First-principles data

With DFT-r2SCAN, we obtain for La₆IrGa₂ in No. 38 a product of resistivity and electron mean free path along the least favourable axis of 37.9 ×10⁻¹⁶ Ω m².
Calculations on GdPd₂Ge₂ in No. 139 with DFT-r2SCAN yield a product of resistivity and electron mean free path along the least favourable axis of 17.5 ×10⁻¹⁶ Ω m².
With DFT-r2SCAN, we obtain for ZnGaAl3 in P21/m a product of resistivity and electron mean free path along the least favourable axis of 8.38 ×10⁻¹⁶ Ω m².
Calculations on Ba₂RhPt₃In₄ in No. 115 with DFT-r2SCAN yield a product of resistivity and electron mean free path along the least favourable axis of 41.2 ×10⁻¹⁶ Ω m² and a spin polarization of the current of 13 %.
With DFT-r2SCAN, we obtain for Ca₂InGa in No. 123 a product of resistivity and electron mean free path along the least favourable axis of 16.8 ×10⁻¹⁶ Ω m².
Calculations on Ti₄SnBiN₂ in No. 187 with DFT-r2SCAN yield a product of resistivity and electron mean free path along the least favourable axis of 31.8 ×10⁻¹⁶ Ω m².
Calculations on Sr₆Au₅P in No. 71 with DFT-r2SCAN yield a product of resistivity and electron mean free path along the least favourable axis of 38.3 ×10⁻¹⁶ Ω m².
With DFT-r2SCAN, we obtain for SrPt3In6 in P21/m a product of resistivity and electron mean free path along the least favourable axis of 27.6 ×10⁻¹⁶ Ω m².
Calculations on Y₂Cr₂Co₁₅ in No. 166 with DFT-r2SCAN yield a product of resistivity and electron mean free path along the least favourable axis of 21.8 ×10⁻¹⁶ Ω m² and a spin polarization of the current of 58 %.
Calculations on W₅Mo₆Cr in No. 71 with DFT-r2SCAN yield a product of resistivity and electron mean free path along the least favourable axis of 10.7 ×10⁻¹⁶ Ω m² and a spin polarization of the current of -18 %.
With DFT-r2SCAN, we obtain for Ba₂PtZn₆Al in No. 166 a product of resistivity and electron mean free path along the least favourable axis of 27.0 ×10⁻¹⁶ Ω m².
Calculations on Mo₄Rh₃Pt₂ in No. 12 with DFT-r2SCAN yield a product of resistivity and electron mean free path along the least favourable axis of 12.9 ×10⁻¹⁶ Ω m².